* Na₂AlBS₄ (C2): EV93 computed VBM–CBM gap 4.1 eV
* CrIr₄ (I4/m): MACE-MPA-0 (machine-learned potential) G_VRH 206.3 GPa, VRH Young's modulus 520.1 GPa, elastic stiffness coefficient c11 616.9 GPa, elastic stiffness coefficient c12 220.8 GPa, elastic stiffness coefficient c13 252.9 GPa, elastic stiffness coefficient c33 572.3 GPa
* Ti₂FeRuAl₄ (P4̄m2): ωB97X computed VBM–CBM gap 4.3 eV
* MgZnS2 (P-4m2), Cl substituting for S, under +1.5% of biaxial strain in the (001) plane, 1 in 16: DFT-HSE06 (remark: doubtful: the k-mesh, or the interpolation on it, may be too coarse) computed maximum gap around the Fermi energy 3.626 eV
* Fe₂Hf₃Si₄ (C2/m): DFT-PBEsol E_f -0.8 eV per atom
* Nb2RhAu2 (Immm): MS-PBEl D(E) averaged from about 0.2 eV below to about 0.2 eV above EF 0.664 states/eV per atom
* Ag₂HfCl₆ (P3̄1m), two-dimensional structure, 1-layer slab: DFT (LDA) ionization potential (IP) 7.1 eV
* M-fergusonite LuNbO₄, Cd(Lu), 1 in every 4 substituted: r2SCAN+rVV10 net magnetic moment of the simulation cell (spin only) 0.983 Bohr magnetons, highest spin magnetic moment among all atomic sites 0.080 Bohr magnetons
* ordered SrS₀.₈Se₀.₂ (C2/m), (100) slab, film thickness 6.1 Å: DFT-HSE06 computed minimum direct band gap 1.358 eV
* Hf₃AlN₂ (P6₃/mmc), Ge(Al), 1 in every 8 substituted: DFT-HSE06 D(E) averaged from about 0.4 eV below to about 0.4 eV above EF 0.231 states/eV per atom
* Ta₂MnFe (P4/mmm): DFT-r2SCAN D(E) averaged from about 0.4 eV below to about 0.4 eV above EF 0.547 states/eV per atom, spin polarisation near the Fermi level 50.87 %, highest spin magnetic moment among all atomic sites 1.510 Bohr magnetons
* Tl₃CoCl₅ (I4/mcm), Tlᵢ×, 36-atom simulation cell, with respect to the elemental phases: r2SCAN+rVV10 (remark: doubtful: it includes the strain energy of another functional's geometry) defect formation enthalpy ΔHf 0.8 eV
* NiPdPt₆Ge₄ (Pm): r2SCAN+rVV10 D(E) averaged from about 0.4 eV below to about 0.4 eV above EF 0.246 states/eV per atom
* MnFe₂ZnN (P4/mmm): DFT-PBEsol elastic stiffness coefficient c13 133.6 GPa, elastic stiffness coefficient c33 479.5 GPa, elastic stiffness coefficient c44 108.1 GPa, highest spin magnetic moment among all atomic sites 1.315 Bohr magnetons, polycrystalline Poisson's ratio ν (Hill average) 0.279, longitudinal wave speed cL in a polycrystal 6.953 km s⁻¹
* Ag₄Au₄Ga₂Sb (C2/m): r2SCAN-L volume 19 Å³/atom
* BaIrPtS₄O₂ (C2): SevenNet-0 (machine-learned potential) G_VRH 6.47 GPa, VRH Young's modulus 18.36 GPa, maximum phonon frequency at Γ (simulation cell) 618.7 cm^-1, polycrystalline Poisson's ratio ν (Hill average) 0.419, longitudinal wave speed cL in a polycrystal 2.758 km s⁻¹, polycrystalline shear wave velocity 1.027 km s⁻¹
* ordered WSe₁.₅Te₀.₅, S(Se) (site 1 of 3) in a sheet, S doping level: 16.7%: DFT-HSE06 thickness excluding van der Waals radii 3.727 Å, ⟨d⟩ from the doped site to its 3 NNs 2.386 Å, relative change in area per atom -0.491 %
* InGeO₃ (P3̄1m), (101̄0) slab, film thickness 4.6 Å: SevenNet-0 (machine-learned potential) surface formation energy 0.9 J m⁻²
* Zr2TiGeO8 (C222), neutral Zr vacancy, 48-atom cell: DFT-PBEsol net magnetic moment of the simulation cell (spin only) 4 Bohr magnetons, highest spin magnetic moment among all atomic sites 0.548 Bohr magnetons
* Ta₂Nb₄As₃P₃ (Imm2), V(As)× (site 1 of 3), 48-atom supercell: DFT (LDA) D(E) averaged from about 0.4 eV below to about 0.4 eV above EF 0.340 states/eV per atom
* Ca₃Cu₂Zn₂P₄ (P3̄m1), Zn(P)× (4-fold site), 44-atom simulation cell, with respect to the elemental phases: PET-OMat-S (machine-learned potential) defect formation enthalpy ΔHf 2.7 eV
* In2AlBSb4 (Pmm2), Ga substituting for B, 1 in 4: DFT-r2SCAN unit-cell parameter a 4.345 Å, b-axis length 8.720 Å, lattice parameter c 6.263 Å, ⟨d⟩ from the doped site to its 4 NNs 2.713 Å, change in cell volume per atom 2.374 %
* WRuIr₂O₈ (Cmm2), V(Ir)× (site 2 of 2), 24-atom supercell: DFT-PBEsol D(E) averaged from about 0.4 eV below to about 0.4 eV above EF 0.456 states/eV per atom
* Y3ZnGa3Ge2 (P-62m), (10-10) surface, 6.1 Å film: DFT (LDA) workfunction 3.3 eV
* La₂BiTe (I4₁/amd): PET-MAD-S 1.6 (machine-learned potential) G_VRH 21.17 GPa, VRH Young's modulus 55.42 GPa, elastic stiffness coefficient c11 116.7 GPa, elastic stiffness coefficient c12 13.60 GPa, elastic stiffness coefficient c13 14.60 GPa, elastic stiffness coefficient c33 116.6 GPa
* Sr4Cu4BiSb3 (Imm2): r2SCAN+D3(BJ)-ATM E_f -0.8 eV per atom
* Sc₂Mo₂BC₂ (P1): r2SCAN+D3(BJ) (remark: doubtful: it includes the strain energy of another functional's geometry) enthalpy of mixing ΔH_mix from the C2/m end members Sc₂Mo₂C₃ and Sc₂Mo₂B₃ 21.94 meV/atom
* Ca₅Pd₂Ge (Fmmm): DFT-r2SCAN unit-cell parameter a 10.91 Å, b-axis length 10.91 Å, lattice parameter c 14.27 Å
* TiVAl₂ (P4/mmm): HSE12s D(E) averaged from about 0.4 eV below to about 0.4 eV above EF 0.432 states/eV per atom
* Ag₄SiGeS₆ (P2₁): DFT-HSE06 computed VBM–CBM gap 2.3 eV
* Nb₄AlSiC₂ (P6̄m2), (112̄0) slab, film thickness 6.3 Å: DFT-PBEsol surface formation energy 2.8 J m⁻²
* CsNa₂F₃ (Immm), (010) slab, film thickness 4.6 Å: DFT-HSE06 surface formation energy 0.3 J m⁻²